Relaxed structures from a DFT study of an adlayer of MeCp on Rh(100)

They can include metastable forms and reference structures, such as a clean host or a free molecule. Learned potentials proposed many of the starting structures, and made any amorphous part.

A slab (C6H7Rh125), relaxed in rev-vdW-DF2 with the first 75 atoms held:
138
Lattice="13.4753 0 0 0 13.4753 0 0 0 25" pbc="T T F"
Rh 0 0 6
Rh 2.695 0 6
Rh 5.39 0 6
Rh 8.085 0 6
Rh 10.78 0 6
Rh 0 2.695 6
Rh 2.695 2.695 6
Rh 5.39 2.695 6
Rh 8.085 2.695 6
Rh 10.78 2.695 6
Rh 0 5.39 6
Rh 2.695 5.39 6
Rh 5.39 5.39 6
Rh 8.085 5.39 6
Rh 10.78 5.39 6
Rh 0 8.085 6
Rh 2.695 8.085 6
Rh 5.39 8.085 6
Rh 8.085 8.085 6
Rh 10.78 8.085 6
Rh 0 10.78 6
Rh 2.695 10.78 6
Rh 5.39 10.78 6
Rh 8.085 10.78 6
Rh 10.78 10.78 6
Rh 1.348 1.348 7.906
Rh 4.043 1.348 7.906
Rh 6.738 1.348 7.906
Rh 9.433 1.348 7.906
Rh 12.128 1.348 7.906
Rh 1.348 4.043 7.906
Rh 4.043 4.043 7.906
Rh 6.738 4.043 7.906
Rh 9.433 4.043 7.906
Rh 12.128 4.043 7.906
Rh 1.348 6.738 7.906
Rh 4.043 6.738 7.906
Rh 6.738 6.738 7.906
Rh 9.433 6.738 7.906
Rh 12.128 6.738 7.906
Rh 1.348 9.433 7.906
Rh 4.043 9.433 7.906
Rh 6.738 9.433 7.906
Rh 9.433 9.433 7.906
Rh 12.128 9.433 7.906
Rh 1.348 12.128 7.906
Rh 4.043 12.128 7.906
Rh 6.738 12.128 7.906
Rh 9.433 12.128 7.906
Rh 12.128 12.128 7.906
Rh 0 0 9.811
Rh 2.695 0 9.811
Rh 5.39 0 9.811
Rh 8.085 0 9.811
Rh 10.78 0 9.811
Rh 0 2.695 9.811
Rh 2.695 2.695 9.811
Rh 5.39 2.695 9.811
Rh 8.085 2.695 9.811
Rh 10.78 2.695 9.811
Rh 0 5.39 9.811
Rh 2.695 5.39 9.811
Rh 5.39 5.39 9.811
Rh 8.085 5.39 9.811
Rh 10.78 5.39 9.811
Rh 0 8.085 9.811
Rh 2.695 8.085 9.811
Rh 5.39 8.085 9.811
Rh 8.085 8.085 9.811
Rh 10.78 8.085 9.811
Rh 0 10.78 9.811
Rh 2.695 10.78 9.811
Rh 5.39 10.78 9.811
Rh 8.085 10.78 9.811
Rh 10.78 10.78 9.811
Rh 1.344 1.346 11.725
Rh 4.042 1.348 11.725
Rh 9.433 1.346 11.73
Rh 12.126 1.346 11.731
Rh 6.738 1.351 11.729
Rh 1.347 4.04 11.737
Rh 4.046 4.045 11.745
Rh 9.43 4.04 11.726
Rh 12.128 4.041 11.728
Rh 6.729 4.054 11.747
Rh 1.344 6.738 11.739
Rh 4.049 6.735 11.722
Rh 6.738 6.74 11.748
Rh 9.432 6.738 11.723
Rh 12.127 6.737 11.726
Rh 1.348 9.434 11.738
Rh 4.046 9.429 11.744
Rh 6.734 9.428 11.741
Rh 9.432 9.437 11.725
Rh 12.129 9.434 11.729
Rh 1.345 12.126 11.727
Rh 4.041 12.126 11.726
Rh 6.74 12.127 11.728
Rh 9.433 12.129 11.732
Rh 12.126 12.128 11.732
Rh 0.002 0 13.557
Rh 2.694 -0.001 13.556
Rh 8.082 0.001 13.557
Rh 10.78 0 13.558
Rh 2.686 2.674 13.552
Rh 5.389 2.668 13.555
Rh 8.086 2.696 13.556
Rh 10.779 2.697 13.556
Rh 13.473 2.695 13.556
Rh 2.7 5.396 13.596
Rh 8.112 5.387 13.553
Rh 10.78 5.39 13.556
Rh 13.458 5.388 13.554
Rh 2.701 8.067 13.6
Rh 5.393 8.102 13.623
Rh 8.115 8.09 13.552
Rh 10.781 8.085 13.556
Rh 13.459 8.086 13.554
Rh 0 10.78 13.557
Rh 2.691 10.798 13.556
Rh 5.39 10.802 13.552
Rh 8.085 10.781 13.558
Rh 10.78 10.778 13.557
Rh 5.391 13.473 13.557
Rh 5.394 5.369 13.656
C 3.212 5.945 15.59
C 3.209 7.427 15.577
C 4.615 7.867 15.622
C 4.62 5.494 15.69
C 5.452 6.682 15.662
H 6.482 6.692 16.019
H 4.448 3.373 16.096
H 2.438 7.973 16.134
H 4.906 8.807 16.097
H 2.436 5.408 16.151
H 6.072 4.05 16.405
C 4.995 4.259 16.465
H 4.728 4.392 17.529

A slab (C6H7Rh125), relaxed in rev-vdW-DF2 with the first 75 atoms held:
138
Lattice="13.4753 0 0 0 13.4753 0 0 0 25" pbc="T T F"
Rh 0 0 6
Rh 2.695 0 6
Rh 5.39 0 6
Rh 8.085 0 6
Rh 10.78 0 6
Rh 0 2.695 6
Rh 2.695 2.695 6
Rh 5.39 2.695 6
Rh 8.085 2.695 6
Rh 10.78 2.695 6
Rh 0 5.39 6
Rh 2.695 5.39 6
Rh 5.39 5.39 6
Rh 8.085 5.39 6
Rh 10.78 5.39 6
Rh 0 8.085 6
Rh 2.695 8.085 6
Rh 5.39 8.085 6
Rh 8.085 8.085 6
Rh 10.78 8.085 6
Rh 0 10.78 6
Rh 2.695 10.78 6
Rh 5.39 10.78 6
Rh 8.085 10.78 6
Rh 10.78 10.78 6
Rh 1.348 1.348 7.906
Rh 4.043 1.348 7.906
Rh 6.738 1.348 7.906
Rh 9.433 1.348 7.906
Rh 12.128 1.348 7.906
Rh 1.348 4.043 7.906
Rh 4.043 4.043 7.906
Rh 6.738 4.043 7.906
Rh 9.433 4.043 7.906
Rh 12.128 4.043 7.906
Rh 1.348 6.738 7.906
Rh 4.043 6.738 7.906
Rh 6.738 6.738 7.906
Rh 9.433 6.738 7.906
Rh 12.128 6.738 7.906
Rh 1.348 9.433 7.906
Rh 4.043 9.433 7.906
Rh 6.738 9.433 7.906
Rh 9.433 9.433 7.906
Rh 12.128 9.433 7.906
Rh 1.348 12.128 7.906
Rh 4.043 12.128 7.906
Rh 6.738 12.128 7.906
Rh 9.433 12.128 7.906
Rh 12.128 12.128 7.906
Rh 0 0 9.811
Rh 2.695 0 9.811
Rh 5.39 0 9.811
Rh 8.085 0 9.811
Rh 10.78 0 9.811
Rh 0 2.695 9.811
Rh 2.695 2.695 9.811
Rh 5.39 2.695 9.811
Rh 8.085 2.695 9.811
Rh 10.78 2.695 9.811
Rh 0 5.39 9.811
Rh 2.695 5.39 9.811
Rh 5.39 5.39 9.811
Rh 8.085 5.39 9.811
Rh 10.78 5.39 9.811
Rh 0 8.085 9.811
Rh 2.695 8.085 9.811
Rh 5.39 8.085 9.811
Rh 8.085 8.085 9.811
Rh 10.78 8.085 9.811
Rh 0 10.78 9.811
Rh 2.695 10.78 9.811
Rh 5.39 10.78 9.811
Rh 8.085 10.78 9.811
Rh 10.78 10.78 9.811
Rh 1.344 1.35 11.726
Rh 4.042 1.348 11.723
Rh 6.741 1.349 11.725
Rh 9.435 1.347 11.73
Rh 12.127 1.348 11.732
Rh 4.042 4.042 11.748
Rh 6.731 4.047 11.744
Rh 9.431 4.042 11.729
Rh 12.13 4.041 11.728
Rh 1.357 4.051 11.745
Rh 1.351 6.736 11.746
Rh 4.042 6.731 11.723
Rh 6.736 6.734 11.744
Rh 9.432 6.739 11.725
Rh 12.13 6.739 11.725
Rh 1.346 9.433 11.737
Rh 4.041 9.436 11.739
Rh 6.74 9.434 11.737
Rh 9.434 9.435 11.726
Rh 12.129 9.436 11.726
Rh 1.346 12.127 11.729
Rh 4.043 12.128 11.726
Rh 6.739 12.127 11.728
Rh 9.434 12.13 11.731
Rh 12.127 12.13 11.732
Rh 0.002 0.001 13.557
Rh 2.695 0 13.556
Rh 5.391 0 13.556
Rh 8.084 0.001 13.557
Rh 10.78 0.001 13.558
Rh 0 2.696 13.559
Rh 2.693 2.665 13.552
Rh 5.396 2.667 13.553
Rh 8.085 2.693 13.556
Rh 10.78 2.698 13.557
Rh 2.675 5.38 13.642
Rh 5.407 5.393 13.634
Rh 8.111 5.391 13.555
Rh 10.782 5.39 13.557
Rh 13.452 5.392 13.552
Rh 2.71 8.084 13.6
Rh 5.382 8.078 13.596
Rh 8.104 8.091 13.552
Rh 10.781 8.086 13.556
Rh 13.455 8.091 13.555
Rh 0 10.781 13.557
Rh 2.694 10.798 13.553
Rh 5.392 10.798 13.554
Rh 8.085 10.782 13.557
Rh 10.78 10.779 13.557
C 2.833 6.247 15.641
C 4.831 7.531 15.581
C 3.353 7.621 15.585
C 3.955 5.338 15.656
C 5.202 6.097 15.665
H 3.896 4.311 16.018
H 1.865 6.009 16.087
H 7.315 6.17 16.136
H 5.417 8.266 16.149
H 2.855 8.43 16.132
H 6.564 4.571 16.394
C 6.398 5.655 16.469
H 6.243 5.907 17.535

A slab (C6H7Rh125), relaxed in rev-vdW-DF2 with the first 75 atoms held:
138
Lattice="13.4753 0 0 0 13.4753 0 0 0 25" pbc="T T F"
Rh 0 0 6
Rh 2.695 0 6
Rh 5.39 0 6
Rh 8.085 0 6
Rh 10.78 0 6
Rh 0 2.695 6
Rh 2.695 2.695 6
Rh 5.39 2.695 6
Rh 8.085 2.695 6
Rh 10.78 2.695 6
Rh 0 5.39 6
Rh 2.695 5.39 6
Rh 5.39 5.39 6
Rh 8.085 5.39 6
Rh 10.78 5.39 6
Rh 0 8.085 6
Rh 2.695 8.085 6
Rh 5.39 8.085 6
Rh 8.085 8.085 6
Rh 10.78 8.085 6
Rh 0 10.78 6
Rh 2.695 10.78 6
Rh 5.39 10.78 6
Rh 8.085 10.78 6
Rh 10.78 10.78 6
Rh 1.348 1.348 7.906
Rh 4.043 1.348 7.906
Rh 6.738 1.348 7.906
Rh 9.433 1.348 7.906
Rh 12.128 1.348 7.906
Rh 1.348 4.043 7.906
Rh 4.043 4.043 7.906
Rh 6.738 4.043 7.906
Rh 9.433 4.043 7.906
Rh 12.128 4.043 7.906
Rh 1.348 6.738 7.906
Rh 4.043 6.738 7.906
Rh 6.738 6.738 7.906
Rh 9.433 6.738 7.906
Rh 12.128 6.738 7.906
Rh 1.348 9.433 7.906
Rh 4.043 9.433 7.906
Rh 6.738 9.433 7.906
Rh 9.433 9.433 7.906
Rh 12.128 9.433 7.906
Rh 1.348 12.128 7.906
Rh 4.043 12.128 7.906
Rh 6.738 12.128 7.906
Rh 9.433 12.128 7.906
Rh 12.128 12.128 7.906
Rh 0 0 9.811
Rh 2.695 0 9.811
Rh 5.39 0 9.811
Rh 8.085 0 9.811
Rh 10.78 0 9.811
Rh 0 2.695 9.811
Rh 2.695 2.695 9.811
Rh 5.39 2.695 9.811
Rh 8.085 2.695 9.811
Rh 10.78 2.695 9.811
Rh 0 5.39 9.811
Rh 2.695 5.39 9.811
Rh 5.39 5.39 9.811
Rh 8.085 5.39 9.811
Rh 10.78 5.39 9.811
Rh 0 8.085 9.811
Rh 2.695 8.085 9.811
Rh 5.39 8.085 9.811
Rh 8.085 8.085 9.811
Rh 10.78 8.085 9.811
Rh 0 10.78 9.811
Rh 2.695 10.78 9.811
Rh 5.39 10.78 9.811
Rh 8.085 10.78 9.811
Rh 10.78 10.78 9.811
Rh 1.346 1.349 11.725
Rh 6.737 1.347 11.731
Rh 9.431 1.347 11.732
Rh 12.125 1.348 11.726
Rh 4.045 1.35 11.728
Rh 1.349 4.046 11.746
Rh 6.735 4.039 11.726
Rh 9.433 4.041 11.728
Rh 12.128 4.04 11.737
Rh 4.034 4.053 11.746
Rh 1.354 6.736 11.722
Rh 4.043 6.737 11.748
Rh 6.737 6.737 11.723
Rh 9.432 6.738 11.726
Rh 12.125 6.736 11.739
Rh 1.351 9.431 11.743
Rh 4.039 9.427 11.743
Rh 6.737 9.437 11.725
Rh 9.434 9.434 11.728
Rh 12.127 9.435 11.738
Rh 1.347 12.128 11.725
Rh 4.044 12.127 11.728
Rh 6.738 12.13 11.73
Rh 9.431 12.129 11.731
Rh 12.125 12.128 11.727
Rh -0.001 0 13.556
Rh 2.696 0.002 13.557
Rh 5.387 0 13.557
Rh 8.085 0 13.558
Rh 10.782 0 13.557
Rh 2.694 2.671 13.552
Rh 5.389 2.695 13.559
Rh 8.084 2.697 13.557
Rh 10.78 2.695 13.557
Rh 13.469 2.674 13.555
Rh 0 5.404 13.6
Rh 2.707 5.369 13.646
Rh 5.42 5.388 13.552
Rh 8.086 5.39 13.556
Rh 10.763 5.389 13.553
Rh 0.009 8.076 13.597
Rh 2.691 8.101 13.629
Rh 5.418 8.091 13.553
Rh 8.085 8.086 13.556
Rh 10.763 8.087 13.554
Rh 2.694 10.805 13.554
Rh 5.392 10.78 13.556
Rh 8.084 10.779 13.557
Rh 10.779 10.78 13.557
Rh 13.47 10.799 13.553
C 1.819 5.507 15.646
C 0.454 6.048 15.587
C 0.565 7.524 15.579
C 2.746 6.614 15.656
C 2.006 7.874 15.659
H 3.771 6.541 16.021
H 2.042 4.532 16.084
H 13.11 5.563 16.131
H 13.317 8.122 16.149
H 1.955 9.982 16.153
H 3.55 9.216 16.389
C 2.466 9.058 16.473
H 2.222 8.893 17.539

A slab (C6H7Rh125), relaxed in rev-vdW-DF2 with the first 75 atoms held:
138
Lattice="13.4753 0 0 0 13.4753 0 0 0 25" pbc="T T F"
Rh 0 0 6
Rh 2.695 0 6
Rh 5.39 0 6
Rh 8.085 0 6
Rh 10.78 0 6
Rh 0 2.695 6
Rh 2.695 2.695 6
Rh 5.39 2.695 6
Rh 8.085 2.695 6
Rh 10.78 2.695 6
Rh 0 5.39 6
Rh 2.695 5.39 6
Rh 5.39 5.39 6
Rh 8.085 5.39 6
Rh 10.78 5.39 6
Rh 0 8.085 6
Rh 2.695 8.085 6
Rh 5.39 8.085 6
Rh 8.085 8.085 6
Rh 10.78 8.085 6
Rh 0 10.78 6
Rh 2.695 10.78 6
Rh 5.39 10.78 6
Rh 8.085 10.78 6
Rh 10.78 10.78 6
Rh 1.348 1.348 7.906
Rh 4.043 1.348 7.906
Rh 6.738 1.348 7.906
Rh 9.433 1.348 7.906
Rh 12.128 1.348 7.906
Rh 1.348 4.043 7.906
Rh 4.043 4.043 7.906
Rh 6.738 4.043 7.906
Rh 9.433 4.043 7.906
Rh 12.128 4.043 7.906
Rh 1.348 6.738 7.906
Rh 4.043 6.738 7.906
Rh 6.738 6.738 7.906
Rh 9.433 6.738 7.906
Rh 12.128 6.738 7.906
Rh 1.348 9.433 7.906
Rh 4.043 9.433 7.906
Rh 6.738 9.433 7.906
Rh 9.433 9.433 7.906
Rh 12.128 9.433 7.906
Rh 1.348 12.128 7.906
Rh 4.043 12.128 7.906
Rh 6.738 12.128 7.906
Rh 9.433 12.128 7.906
Rh 12.128 12.128 7.906
Rh 0 0 9.811
Rh 2.695 0 9.811
Rh 5.39 0 9.811
Rh 8.085 0 9.811
Rh 10.78 0 9.811
Rh 0 2.695 9.811
Rh 2.695 2.695 9.811
Rh 5.39 2.695 9.811
Rh 8.085 2.695 9.811
Rh 10.78 2.695 9.811
Rh 0 5.39 9.811
Rh 2.695 5.39 9.811
Rh 5.39 5.39 9.811
Rh 8.085 5.39 9.811
Rh 10.78 5.39 9.811
Rh 0 8.085 9.811
Rh 2.695 8.085 9.811
Rh 5.39 8.085 9.811
Rh 8.085 8.085 9.811
Rh 10.78 8.085 9.811
Rh 0 10.78 9.811
Rh 2.695 10.78 9.811
Rh 5.39 10.78 9.811
Rh 8.085 10.78 9.811
Rh 10.78 10.78 9.811
Rh 1.345 1.347 11.738
Rh 4.044 1.344 11.739
Rh 6.74 1.347 11.738
Rh 9.432 1.345 11.726
Rh 12.127 1.345 11.726
Rh 1.35 4.046 11.744
Rh 4.043 4.049 11.722
Rh 6.734 4.045 11.746
Rh 9.431 4.041 11.725
Rh 12.128 4.042 11.725
Rh 1.355 6.732 11.744
Rh 4.044 6.738 11.748
Rh 6.729 6.731 11.744
Rh 9.431 6.74 11.728
Rh 12.13 6.739 11.728
Rh 1.344 9.431 11.725
Rh 4.043 9.432 11.723
Rh 6.742 9.431 11.726
Rh 9.433 9.433 11.732
Rh 12.126 9.433 11.73
Rh 1.346 12.129 11.728
Rh 4.042 12.127 11.726
Rh 6.739 12.129 11.729
Rh 9.433 12.126 11.732
Rh 12.127 12.126 11.731
Rh 8.085 0 13.557
Rh 10.78 0.002 13.557
Rh 2.704 2.702 13.596
Rh 5.375 2.697 13.6
Rh 8.105 2.69 13.555
Rh 10.78 2.694 13.556
Rh 13.456 2.688 13.552
Rh 2.678 5.388 13.637
Rh 5.41 5.399 13.639
Rh 8.109 5.389 13.552
Rh 10.778 5.391 13.557
Rh 13.45 5.389 13.555
Rh 0 8.087 13.556
Rh 2.69 8.113 13.552
Rh 5.393 8.115 13.552
Rh 8.085 8.085 13.558
Rh 10.781 8.082 13.557
Rh 0.002 10.779 13.557
Rh 2.695 10.78 13.556
Rh 5.39 10.781 13.556
Rh 8.083 10.779 13.557
Rh 10.78 10.78 13.558
Rh 0 13.474 13.557
Rh 2.693 13.458 13.554
Rh 5.391 13.458 13.554
C 3.255 3.244 15.583
C 4.734 3.17 15.583
C 5.24 4.55 15.638
C 2.869 4.674 15.669
C 4.106 5.447 15.656
H 4.156 6.475 16.016
H 5.24 2.367 16.132
H 0.756 4.584 16.131
H 6.203 4.797 16.089
H 2.677 2.502 16.15
H 1.493 6.189 16.394
C 1.667 5.106 16.469
H 1.82 4.854 17.535

A slab (C6H7Rh125), relaxed in rev-vdW-DF2 with the first 75 atoms held:
138
Lattice="13.4753 0 0 0 13.4753 0 0 0 25" pbc="T T F"
Rh 0 0 6
Rh 2.695 0 6
Rh 5.39 0 6
Rh 8.085 0 6
Rh 10.78 0 6
Rh 0 2.695 6
Rh 2.695 2.695 6
Rh 5.39 2.695 6
Rh 8.085 2.695 6
Rh 10.78 2.695 6
Rh 0 5.39 6
Rh 2.695 5.39 6
Rh 5.39 5.39 6
Rh 8.085 5.39 6
Rh 10.78 5.39 6
Rh 0 8.085 6
Rh 2.695 8.085 6
Rh 5.39 8.085 6
Rh 8.085 8.085 6
Rh 10.78 8.085 6
Rh 0 10.78 6
Rh 2.695 10.78 6
Rh 5.39 10.78 6
Rh 8.085 10.78 6
Rh 10.78 10.78 6
Rh 1.348 1.348 7.906
Rh 4.043 1.348 7.906
Rh 6.738 1.348 7.906
Rh 9.433 1.348 7.906
Rh 12.128 1.348 7.906
Rh 1.348 4.043 7.906
Rh 4.043 4.043 7.906
Rh 6.738 4.043 7.906
Rh 9.433 4.043 7.906
Rh 12.128 4.043 7.906
Rh 1.348 6.738 7.906
Rh 4.043 6.738 7.906
Rh 6.738 6.738 7.906
Rh 9.433 6.738 7.906
Rh 12.128 6.738 7.906
Rh 1.348 9.433 7.906
Rh 4.043 9.433 7.906
Rh 6.738 9.433 7.906
Rh 9.433 9.433 7.906
Rh 12.128 9.433 7.906
Rh 1.348 12.128 7.906
Rh 4.043 12.128 7.906
Rh 6.738 12.128 7.906
Rh 9.433 12.128 7.906
Rh 12.128 12.128 7.906
Rh 0 0 9.811
Rh 2.695 0 9.811
Rh 5.39 0 9.811
Rh 8.085 0 9.811
Rh 10.78 0 9.811
Rh 0 2.695 9.811
Rh 2.695 2.695 9.811
Rh 5.39 2.695 9.811
Rh 8.085 2.695 9.811
Rh 10.78 2.695 9.811
Rh 0 5.39 9.811
Rh 2.695 5.39 9.811
Rh 5.39 5.39 9.811
Rh 8.085 5.39 9.811
Rh 10.78 5.39 9.811
Rh 0 8.085 9.811
Rh 2.695 8.085 9.811
Rh 5.39 8.085 9.811
Rh 8.085 8.085 9.811
Rh 10.78 8.085 9.811
Rh 0 10.78 9.811
Rh 2.695 10.78 9.811
Rh 5.39 10.78 9.811
Rh 8.085 10.78 9.811
Rh 10.78 10.78 9.811
Rh 1.346 1.348 11.728
Rh 4.043 1.348 11.726
Rh 6.739 1.345 11.729
Rh 9.433 1.349 11.732
Rh 12.127 1.35 11.731
Rh 1.346 4.047 11.727
Rh 4.043 4.043 11.724
Rh 6.742 4.041 11.725
Rh 9.434 4.042 11.732
Rh 12.127 4.043 11.73
Rh 4.045 6.736 11.746
Rh 6.737 6.736 11.738
Rh 9.432 6.735 11.728
Rh 12.132 6.737 11.728
Rh 1.35 9.431 11.746
Rh 4.036 9.426 11.722
Rh 6.735 9.429 11.742
Rh 9.431 9.434 11.726
Rh 12.128 9.434 11.725
Rh 1.345 12.129 11.737
Rh 4.042 12.131 11.739
Rh 6.738 12.127 11.739
Rh 9.43 12.13 11.728
Rh 12.125 12.132 11.724
Rh 1.362 6.751 11.75
Rh -0.001 0.003 13.556
Rh 2.692 0.018 13.554
Rh 5.391 0.015 13.555
Rh 8.084 -0.001 13.558
Rh 0.002 2.697 13.556
Rh 2.695 2.695 13.557
Rh 5.391 2.694 13.556
Rh 8.084 2.695 13.557
Rh 10.781 2.696 13.558
Rh 0.001 5.389 13.557
Rh 2.695 5.365 13.553
Rh 5.397 5.362 13.553
Rh 8.086 5.389 13.557
Rh 10.782 5.394 13.557
Rh 5.398 8.088 13.604
Rh 8.104 8.084 13.552
Rh 10.777 8.085 13.557
Rh 13.447 8.085 13.554
Rh 2.7 10.78 13.595
Rh 5.368 10.767 13.602
Rh 8.1 10.783 13.556
Rh 10.779 10.781 13.556
Rh 13.452 10.792 13.551
Rh 10.78 13.474 13.557
Rh 2.671 8.074 13.68
C 5.07 8.764 15.606
C 4.736 10.203 15.568
C 3.258 10.31 15.599
C 3.816 8.023 15.681
C 2.705 8.944 15.719
H 0.589 9.269 16.045
H 3.757 6.999 16.051
H 5.976 8.41 16.109
H 5.342 10.923 16.133
H 2.785 11.135 16.146
H 1.143 7.607 16.403
C 1.422 8.669 16.453
H 1.537 8.945 17.517

A slab (C12H14Rh125), relaxed in rev-vdW-DF2 with the first 75 atoms held:
151
Lattice="13.4753 0 0 0 13.4753 0 0 0 25" pbc="T T F"
Rh 0 0 6
Rh 2.695 0 6
Rh 5.39 0 6
Rh 8.085 0 6
Rh 10.78 0 6
Rh 0 2.695 6
Rh 2.695 2.695 6
Rh 5.39 2.695 6
Rh 8.085 2.695 6
Rh 10.78 2.695 6
Rh 0 5.39 6
Rh 2.695 5.39 6
Rh 5.39 5.39 6
Rh 8.085 5.39 6
Rh 10.78 5.39 6
Rh 0 8.085 6
Rh 2.695 8.085 6
Rh 5.39 8.085 6
Rh 8.085 8.085 6
Rh 10.78 8.085 6
Rh 0 10.78 6
Rh 2.695 10.78 6
Rh 5.39 10.78 6
Rh 8.085 10.78 6
Rh 10.78 10.78 6
Rh 1.348 1.348 7.906
Rh 4.043 1.348 7.906
Rh 6.738 1.348 7.906
Rh 9.433 1.348 7.906
Rh 12.128 1.348 7.906
Rh 1.348 4.043 7.906
Rh 4.043 4.043 7.906
Rh 6.738 4.043 7.906
Rh 9.433 4.043 7.906
Rh 12.128 4.043 7.906
Rh 1.348 6.738 7.906
Rh 4.043 6.738 7.906
Rh 6.738 6.738 7.906
Rh 9.433 6.738 7.906
Rh 12.128 6.738 7.906
Rh 1.348 9.433 7.906
Rh 4.043 9.433 7.906
Rh 6.738 9.433 7.906
Rh 9.433 9.433 7.906
Rh 12.128 9.433 7.906
Rh 1.348 12.128 7.906
Rh 4.043 12.128 7.906
Rh 6.738 12.128 7.906
Rh 9.433 12.128 7.906
Rh 12.128 12.128 7.906
Rh 0 0 9.811
Rh 2.695 0 9.811
Rh 5.39 0 9.811
Rh 8.085 0 9.811
Rh 10.78 0 9.811
Rh 0 2.695 9.811
Rh 2.695 2.695 9.811
Rh 5.39 2.695 9.811
Rh 8.085 2.695 9.811
Rh 10.78 2.695 9.811
Rh 0 5.39 9.811
Rh 2.695 5.39 9.811
Rh 5.39 5.39 9.811
Rh 8.085 5.39 9.811
Rh 10.78 5.39 9.811
Rh 0 8.085 9.811
Rh 2.695 8.085 9.811
Rh 5.39 8.085 9.811
Rh 8.085 8.085 9.811
Rh 10.78 8.085 9.811
Rh 0 10.78 9.811
Rh 2.695 10.78 9.811
Rh 5.39 10.78 9.811
Rh 8.085 10.78 9.811
Rh 10.78 10.78 9.811
Rh 1.342 1.347 11.731
Rh 4.04 1.346 11.732
Rh 12.123 1.348 11.735
Rh 6.735 1.353 11.724
Rh 9.429 1.351 11.723
Rh 1.348 4.041 11.731
Rh 4.046 4.043 11.743
Rh 9.428 4.043 11.726
Rh 12.126 4.042 11.724
Rh 6.726 4.057 11.749
Rh 1.345 6.737 11.734
Rh 4.054 6.728 11.717
Rh 6.741 6.74 11.746
Rh 9.432 6.738 11.722
Rh 12.126 6.742 11.722
Rh 4.046 9.427 11.747
Rh 6.739 9.429 11.733
Rh 9.439 9.436 11.721
Rh 12.146 9.449 11.748
Rh 1.337 12.119 11.719
Rh 4.04 12.124 11.736
Rh 6.739 12.128 11.722
Rh 9.434 12.131 11.724
Rh 12.129 12.127 11.747
Rh 1.351 9.431 11.751
Rh 2.684 2.686 13.55
Rh 5.41 10.797 13.546
Rh 0.004 0.003 13.594
Rh 8.08 0.003 13.555
Rh 10.755 0.013 13.55
Rh 5.388 2.665 13.553
Rh 8.085 2.695 13.556
Rh 10.778 2.7 13.554
Rh 13.47 2.712 13.552
Rh 2.697 5.391 13.593
Rh 8.112 5.39 13.552
Rh 10.783 5.392 13.555
Rh 13.457 5.387 13.553
Rh 2.712 8.038 13.598
Rh 5.389 8.093 13.605
Rh 8.116 8.095 13.55
Rh 10.782 8.085 13.555
Rh 13.46 8.061 13.551
Rh 2.699 10.801 13.594
Rh 8.083 10.781 13.556
Rh 10.751 10.777 13.551
Rh 2.673 13.46 13.601
Rh 5.405 13.474 13.554
Rh 5.404 5.364 13.678
Rh 13.451 10.764 13.692
C 3.19 5.931 15.595
C 3.275 7.412 15.564
C 4.711 7.766 15.605
C 2.332 11.434 15.596
C 2.039 12.885 15.563
C 0.565 13.035 15.602
C 4.564 5.398 15.715
C 5.469 6.522 15.679
C 1.05 10.733 15.685
C 13.448 11.69 15.729
H 4.274 3.279 16.044
H 6.497 6.478 16.042
H 11.343 12.085 16.043
H 2.668 0.105 16.135
H 0.117 0.403 16.142
H 2.375 5.448 16.149
H 2.554 7.996 16.15
H 5.056 8.674 16.109
H 0.957 9.716 16.07
H 3.222 11.062 16.114
H 5.924 3.859 16.406
H 11.835 10.405 16.393
C 4.858 4.122 16.455
C 12.152 11.456 16.452
H 4.577 4.235 17.519
H 12.27 11.721 17.52
